| Formula | Symmetry | Theory | Formation enthalpy [eV per atom] |
|---|---|---|---|
| CsLaCdTe3 | #63 | r²SCAN+SOC | -1.39 |
| IrPtSn4 | #123 | GGA-PBEsol | -0.42 |